{"formula": "amorphous SiO2 surface with an OH density of 4.1 nm⁻²", "case": "full inhibitor layer of acetic acid (bound by AcOH + OH* → C2H3O2* + H2O), 1.45 nm² supercell, coverage of 3.4 molecules/nm²", "xc": "optB88-vdW//r²SCAN+rVV10", "remark": "r2SCAN+rVV10 missed its lab check on layers' densities and losses; one patch of a glass that a learned potential made; the slab has a lower form", "average ΔE of reaction per molecule [eV]": 0.01, "reaction energy of putting back the most weakly held molecule [eV]": 0.02}
{"formula": "a-Si3N4 with 4.3 NH2/nm² and 4.3 NH/nm²", "case": "full inhibitor layer of CF3COOH (bound by CF3COOH + NH2* → C2O2F3* + NH3), 1.16 nm² supercell, coverage of 3.4 molecules/nm²", "xc": "HSE06-D3(BJ)//r²SCAN+rVV10", "remark": "r2SCAN+rVV10 missed its lab check on layers' densities and losses; one patch of a glass that a learned potential made; the slab has a lower form", "average ΔE of reaction per molecule [eV]": -0.56, "reaction energy of putting back the most weakly held molecule [eV]": -0.28}